Calculated properties

At the r2SCAN+rVV10 level, an unsupported 6-cation-layer ZrO₂ (110) slab cleaved from the tetragonal P42/nmc phase (indices referred to a 3.6 × 3.6 × 5.2 Å cell, 1 × (2 N substituting for 3 O) per 26 Å² surface cell on each side) (remark: not checked against measurements) shows an energy of the crystal that it was cut from relative to the bulk monoclinic (P21/c) phase of 60.9 meV per cation.
At the rev-vdW-DF2 on r2SCAN+rVV10 geometries level, the reaction Si-CH3 + NH3 → Si-NH2 + CH4 of one molecule with one Si-CH3 bond in hydrogenated amorphous silicon carbonitride (SiCN:H) with 39% H (modelled as Si36N22C28H54) (at one 1.86 Å bond picked for a low transition state, with the attacked Si bonded to 2 N and 2 C, and the leaving C to 3 H and 1 Si at angles of 110°, 111° and 112° to the bond) (remark: barely checked against measurements; the glass is a bond-switching model; probably about 0.2 eV too low, to judge by coupled cluster on molecules) shows a transition-state energy (relative to the free gas and the empty glass) of 1.65 eV and an activation barrier (from the molecule's lowest state beside the bond) of 1.99 eV.
At the r2SCAN level, a (100)-oriented surface of Al₂Pt [Fm3̄m, cubic] (fluorite-type structure, 17.7 Å slab, with a stepped cut in a cell of 4.17 × 8.34 Å, on one of the slab's two faces, for the Pt atom 0.43 Å below the outermost atom) shows a Bader charge of -2.56 e and a shortest Pt-Al distance of 2.4 Å.
At the r2SCAN on r2SCAN+rVV10 geometries level, an unsupported 2-cation-layer Hf₀.₅Zr₀.₅O₂ (001) slab cleaved from the tetragonal P42/nmc phase (indices in the a, b, c = 3.6, 3.6, 5.2 Å setting, Hf/Zr alternating plane by plane, after adsorption of 2 H₂O per side per 26 Å² cell) (remark: not checked against measurements) shows an energy of the crystal that it was cut from relative to the bulk monoclinic (P21/c) phase of 113.7 meV per cation.
At the rev-vdW-DF2 level, CH₂CH* on Al/Sc-terminated Al₃Sc(111) shows a shortest bond from adsorbate C to surface Al of 2.00 Å, a shortest bond from adsorbate C to surface Sc of 2.25 Å, a longest C-H bond length within the adsorbate of 1.12 Å and a C-C bond length within the adsorbate of 1.55 Å.
According to r2SCAN+rVV10, a shorted capacitor of polar (Pca21) ZrO2 (111) between V-ended VN(111) electrodes (6 cation planes thick, rock-salt VN strained to fit the film, abrupt single-domain model, polarization counted from cubic fluorite) (remark: not checked against measurements) has a lower principal strain of the electrode to fit the film (positive if tensile) of -6.5 % and a higher principal strain of the electrode to fit the film (positive if tensile) of -4.0 %.
According to DD-RSH-CAM, Pt at an interstitial site in alpha-Si₃N₄ [P31c, trigonal] (remark: a lower state may be missing; spin-orbit coupling matters here, and is left out; less sure for a partly filled d or f shell; the carriers may be the host's own; a charge may not be stable; this method missed its lab check) has a transition level above valence band (-2/-4) of 6.74 eV and a transition level below conduction band (-2/-4) of 0.51 eV.
At the PBE0-D3(BJ) level, the gas-phase reaction MoOBr3 + SiH4 → Mo(O)HBr2 + SiH3Br (remark: not checked against measurements) shows a reaction enthalpy at 298 K of 20.1 kJ/mol and a reaction entropy at 298 K and 1 bar of 18 J/(mol K).
According to r2SCAN+rVV10//rev-vdW-DF2, the elementary step AlH₃F* + * → AlH₃* + F* on W(110) (remark: this method puts whole depositions too far uphill) has a reaction energy (each species adsorbed separately) of 1.00 eV.
At the HSE06 ΔSCF on r2SCAN+rVV10 geometries level, a C atom (in C6H16HfN2; bonded to 3 H and N; C-N 1.45 Å) of the adsorbed product of the step O-H* + O-Hf(NEtMe)3* → (O)2Hf(NEtMe)2* + HNEtMe (earlier: Hf(NEtMe)4 binds at O-H and loses NEtMe as HNEtMe) on surface-hydroxylated m-HfO₂(1̄11) (2.3 OH_t and 2.3 OH_br per nm²) (adsorption density 0.76 nm⁻²) (remark: its lab check passed, but had no case like this; the product may have lower forms) shows a core-level C 1s binding energy (from the vacuum level of the adsorbate-free surface, calibrated to one measured line) of 290.63 eV.
According to optB88-vdW//r2SCAN+rVV10, MoCl5 adsorbed on a full inhibitor layer of pivalic acid (bound by tBuCOOH + OH* → C5H9O2* + H2O; 3.6 per nm²), less one molecule per cell, on amorphous Al2O3 with 7.2 OH per nm² (1.11 nm² cell) (remark: not checked against measurements; one patch of a glass that a learned potential made; the slab has a lower form) has a molecular adsorption energy (negative if bound) of -1.02 eV.
At the PBEsol on r2SCAN+rVV10 geometries level, a wurtzite-phase Al₀.₆₇Sc₀.₃₃N(0001) layer between two platinum (111) contacts held at the same potential (8 cation planes thick, ordered alloy with zigzag chains of the rarer cation, fcc Pt strained to fit the film, abrupt single-domain model, with Si in place of all the outermost cations at its top interface, at the top electrode) (remark: the same calculation in r2SCAN+rVV10 missed its lab check; an electrode reconstructed; includes any change in the interface's bonding) shows a change in the electron barrier on polarization switching (pointing away from the electrode minus toward it) of -0.66 eV.
At the ωB97M-V//ωB97X-D3(BJ) level, the gas-phase dissociation PH2Ph → PHPh + H (remark: not checked against measurements) shows a bond dissociation energy at 0 K of 3.26 eV.
According to rev-vdW-DF2//r2SCAN+rVV10, the reaction iPrOH → C3H7O* + H* (by C-H scission; iPrOH = isopropanol) on bare Ru(0001) slab (in-plane cell area 1.01 nm²) (remark: r2SCAN+rVV10 missed its lab check on barriers) has an activation barrier (from the adsorbed state) of 0.63 eV and a transition-state energy (relative to the separated reactants) of -0.27 eV.
At the r2SCAN + T-matrix and Boltzmann transport level, Zr incorporated on the Ga sublattice in β-Ga₂O₃ [C2/m, monoclinic] (octahedral Ga site, +1 charge state, free-carrier scattering neglected, defect concentration 1×10²⁰ cm⁻³, directionally averaged) (remark: this method missed its lab check on dopants that give free carriers; the defect's scattering is probably a little low) shows a lattice thermal conductivity at 300 K (with only the defect's force-constant change) of 16.6 W/(m K).
According to PBE0-D3(BJ)/SMD//B3LYP-D4, the aqueous cleavage of the Si-O bond of SiF3-OSi(OH)3 (a cluster model of SiO2) by HF2⁻ (3 further explicit waters, etchant at 1 mol/L, associative path) (remark: this method missed its lab check) has a Gibbs energy barrier at 25 °C (largest rise from the reactants or any minimum reached first) of 33.5 kJ/mol and a log10 of the Eyring rate per bond in s⁻¹ (25 °C, 1 mol/L of etchant) of 6.9.
At the r2SCAN+rVV10 level, a short-circuited Mo(110)/Hf₀.₅Zr₀.₅O₂(001)/Mo(110) capacitor with a polar Pca2_1 film (8 cation planes thick, ordered alloy, bcc Mo strained to fit the film, abrupt single-domain model, polarization counted from cubic fluorite, with Al in place of all the outermost cations and 1/2 O removed for each outermost cation at its top interface, polarized away from the top interface, at the interface that the polarization points toward) (remark: not checked against measurements; the film reconstructed here) shows an areal density of contacts from the film's O to the electrode's Mo of 12.6 per nm², a shortest length of contacts from the film's O to the electrode's Mo of 2.08 Å, a mean length of contacts from the film's O to the electrode's Mo of 2.18 Å, an areal density of contacts from the film's Zr to the electrode's Mo of 13.9 per nm², a shortest length of contacts from the film's Zr to the electrode's Mo of 2.80 Å and a mean length of contacts from the film's Zr to the electrode's Mo of 3.19 Å.
According to PBEsol ΔSCF on r2SCAN+rVV10 geometries, a Cl atom (in Cl3Mo; bonded to Mo, and to 2 Mo of the surface) of the adsorbed product of the step MoCl4* → MoCl3* + Cl* (earlier: MoCl5 dissociates at its bond to Cl) on Mo(110) (clean surface) (adsorption density 0.89 nm⁻²) (remark: not checked against measurements; the product may have lower forms) has a core-level Cl 2p3/2 binding-energy shift (relative to Cl bonded to H in gaseous HCl, after adding the adsorbate-free surface's work function) of -3.42 eV.
At the PBEsol + Boltzmann transport level, CsCl-type IrAl(110) with one Ir adatom per surface cell (slab supercell with a 101 Å² surface area per side) (remark: the same calculation in r2SCAN missed its lab check on pure metals; a wider cell would probably scatter more) shows a diffuseness 1 - p of electron scattering (share of drift momentum lost, 0 if specular) of 0.298, an added resistivity times thickness per surface of a thick film (averaged over current directions) of 12.16 μΩ cm nm, an added resistivity times thickness per surface of a thick film (current along [001]) of 5.21 μΩ cm nm, an added resistivity times thickness per surface of a thick film (current along [1-10]) of 18.90 μΩ cm nm, a diffuse-scattering cross-section per defect of 6.7 Å² and a rise in resistivity times thickness over the clean surface's, scaled to one defect per nm² of 2.73 μΩ cm nm.
At the r2SCAN+rVV10 level, α-PbO₂-like TiO₂ with 2 Ti → Nd and 1 O vacancy per 8-formula-unit cell (most stable arrangement identified, P1 cell fully relaxed at 0 GPa) (remark: not checked against measurements; the α-PbO2-type cell is probably only metastable; the α-PbO2-type cell is partly reconstructed; the α-PbO2-type cell's phonons weren't tested) shows a shortest lattice constant of 4.753 Å, a middle lattice constant of 5.185 Å, a longest lattice constant of 5.549 Å, a volume per formula unit of 34.05 Å³ and a largest displacement from an ideal site of 1.03 Å.
At the transition-state theory on HSE06-D3(BJ)//r2SCAN+rVV10 level, the reaction O-H* + Hf(OtBu)4 → O-Hf(OtBu)3* + tBuOH (Hf(OtBu)4 = tetrakis(tert-butoxo)hafnium) at a full inhibitor layer of (dimethylamino)trimethylsilane (bound by SiMe3(NMe2) + H* → SiC3H9* + C2H7N; 2.8 per nm²), less one molecule per cell, on OH-terminated amorphous SiO₂ (4.1 OH nm⁻²) (supercell area 1.45 nm², p_gas = 10 Pa) (remark: not checked against measurements; one patch of a glass that a learned potential made; the slab has a lower form; with estimated vibrations) shows a log10 of the net rate per site in s⁻¹, ignoring competing reactions (150 °C) of -3.8, a log10 of the net rate per site in s⁻¹, ignoring competing reactions (250 °C) of -4.3 and a log10 of the net rate per site in s⁻¹, ignoring competing reactions (350 °C) of -4.6.
At the HSE06 on r2SCAN geometries level, an In atom (bonded to 4 O; to 5 O without the defect; 2.36 Å from the defect) at an O vacancy holding one H (charge +1; as H on metal; the missing O was bonded to 4 In; nearest metals In at 2.2 Å, In at 2.2 Å, In at 2.4 Å, In at 2.6 Å and In at 3.6 Å) in am-In₂O₃ (remark: such values missed their lab check, which had only other elements; a learned potential made the glass; includes a lasting rearrangement of the glass; the sign means little, as η is near 1) shows a quadrupole coupling C_Q of ¹¹⁵In of 245 MHz.
According to r2SCAN, Cu at the Σ9 (221)[1-10] symmetric tilt grain boundary in fcc Al (1.04 solute atoms per nm²) (remark: this method missed its lab check) has a segregation energy from its most stable site in bulk Al (negative if bound) (most stable site) of -0.36 eV.
At the r2SCAN + T-matrix and Boltzmann transport level, interstitial Ni in BN [F-43m] (charge +2, 2 unpaired electrons, no free-carrier scattering, 1e20 defects/cm³) (remark: this method missed its lab check on dopants that give free carriers; the defect's scattering is probably a little low; leaves out scattering by the defect's spin or reorientation; rough, as a distortion around the defect is nearly unstable) shows a lattice thermal conductivity at 300 K (free paths limited by boundaries to 20 nm) of 48.4 W/(m K), a lattice thermal conductivity at 300 K (free paths limited by boundaries to 100 nm) of 97.4 W/(m K) and a lattice thermal conductivity at 300 K (free paths limited by boundaries to 1000 nm) of 146 W/(m K).